Crystal; Case; Method; Remark; Result
a-SiO2 terminated by OSi(CH3)3 (2.1 nm⁻²) and OH (2.1 nm⁻²); "C atom (in C5H8O2; bonded to 3 H and C; one of 2 alike) of reacted acetylacetone (enol) (turned into C6H11O2 (with CH3 from the slab, on Si)), θ = 0.69 nm⁻²"; r²SCAN+rVV10; "one small patch, and a learned potential made the glass; the surface is metastable, as it has a lower form; other products may be lower"; "bond distance R(C–H) 1.09 angstrom; carbon–carbon bond length 1.53 angstrom; vertical offset Δz from the highest non-H atom of the pre-adsorption surface 1.4 angstrom"
Cu(111) (clean surface); "C atom (bonded to 3 H and O; one of 3 alike) of intact adsorbed SiPh(OMe)3, θ = 0.67 nm⁻²"; r²SCAN+rVV10; -; "bond distance R(C–H) 1.09 angstrom; bond distance R(C–O) 1.44 angstrom; vertical offset Δz from the highest non-H atom of the pre-adsorption surface 3.1 angstrom"
fluorinated bixbyite In2O3(111) surface (3.4 bridging F/nm²); "C atom (in CHO2; bonded to H and 2 O) of reacted HCOOH (split into CHO2 (on In) and H (on O)), θ = 0.56 nm⁻²"; r²SCAN+rVV10; other products may be lower; "bond distance R(C–H) 1.10 angstrom; d_min(C–O) 1.25 angstrom; max. C-O bond distance 1.26 angstrom; vertical offset Δz from the highest non-H atom of the pre-adsorption surface 1.0 angstrom"
amorphous Al2O3 with 7.2 OH groups/nm²; "C atom (bonded to 3 H and C; one of 9 alike) of intact adsorbed Ta(NtBu)(NEt2)3, θ = 0.45 nm⁻²"; r²SCAN+rVV10; "one small patch, and a learned potential made the glass; the surface is metastable, as it has a lower form; at best metastable, as a reacted form is lower"; "bond distance R(C–H) 1.09 angstrom; carbon–carbon bond length 1.53 angstrom; vertical offset Δz from the highest non-H atom of the pre-adsorption surface 5.4 angstrom"
ruthenium (0001) bearing a complete H adlayer in the fcc positions; "C atom (in a molecule with no bond to the surface; bonded to 3 H and Si; one of 3 alike) of intact adsorbed SiMe3(NEt2), θ = 0.99 nm⁻²"; r²SCAN+rVV10; at best metastable, as a reacted form is lower; "bond distance R(C–H) 1.09 angstrom; bond distance R(C–Si) 1.87 angstrom; vertical offset Δz from the highest non-H atom of the pre-adsorption surface 6.7 angstrom"
amorphous HfO2 with 6.7 F per nm²; "C atom (bonded to 3 H and In; C-In 2.14 Å) of intact adsorbed InMe3, coverage 0.84 per nm²"; r²SCAN+rVV10; "one small patch, and a learned potential made the glass; the surface is metastable, as it has a lower form"; "bond distance R(C–H) 1.09 angstrom; vertical offset Δz from the highest non-H atom of the pre-adsorption surface -0.1 angstrom"
bare InP (110) substrate; "C atom (bonded to 3 H and Si; one of 6 alike) of intact adsorbed SiMe3(NHSiMe3), θ = 0.68 nm⁻²"; r²SCAN+rVV10; -; "bond distance R(C–H) 1.09 angstrom; bond distance R(C–Si) 1.86 angstrom; vertical offset Δz from the highest non-H atom of the pre-adsorption surface 3.9 angstrom"
pristine rutile SnO2(110); "C atom (in CHO2; bonded to H and 2 O) of reacted HCOOH (split into CHO2 (on Sn) and H (on O)), θ = 0.78 nm⁻²"; r²SCAN+rVV10; other products may be lower; "bond distance R(C–H) 1.10 angstrom; d_min(C–O) 1.26 angstrom; max. C-O bond distance 1.27 angstrom; vertical offset Δz from the highest non-H atom of the pre-adsorption surface 1.2 angstrom"
Si(100)-(2×1), with one OH and one H on each dimer, and every OH on the same side of the row; "C atom (in a molecule with no bond to the surface; bonded to 3 H and C; one of 3 alike) of intact adsorbed NEt3, coverage 0.85 per nm²"; r²SCAN+rVV10; the surface is metastable, as it has a lower form; "bond distance R(C–H) 1.09 angstrom; carbon–carbon bond length 1.52 angstrom; vertical offset Δz from the highest non-H atom of the pre-adsorption surface 2.6 angstrom"
bare GaN (10-10) substrate; "C atom (in CH3; bonded to 3 H, and to Ga of the surface; one of 2 alike) of reacted GaMe3 (split into CH3Ga (on Ga and N) and 2 × CH3 (on Ga)), θ = 1.01 nm⁻²"; r²SCAN+rVV10; other products may be lower; "bond distance R(C–H) 1.09 angstrom; adsorbate–substrate bond distance d(C–Ga) 1.97 angstrom; vertical offset Δz from the highest non-H atom of the pre-adsorption surface 2.0 angstrom"
OH-terminated anatase TiO2(001) (4.7 terminal OH nm⁻²); "C atom (bonded to H and 2 N; C-N 1.33 Å) of intact adsorbed 1,2,4-triazole, θ = 0.78 nm⁻²"; r²SCAN+rVV10; the real surface's full reconstruction is left out; "bond distance R(C–H) 1.08 angstrom; vertical offset Δz from the highest non-H atom of the pre-adsorption surface 2.4 angstrom"
(0001)-oriented wurtzite-phase ZnO, surface-hydroxylated to 5.6 bridging OH groups/nm²; "C atom (in C2H6InO; bonded to 2 H, C and In) of the adsorbed product of the step O-InEt2* + H2O → O-InEt(OH)* + C2H6 (earlier: InEt3 binds at O-H and loses Et as C2H6), θ = 0.92 nm⁻²"; r²SCAN+rVV10; "the slab has an unscreened polarization field; the product may have lower forms"; "bond distance R(C–H) 1.09 angstrom; carbon–carbon bond length 1.53 angstrom; bond distance R(C–In) 2.16 angstrom; vertical offset Δz from the highest non-H atom of the pre-adsorption surface 3.6 angstrom"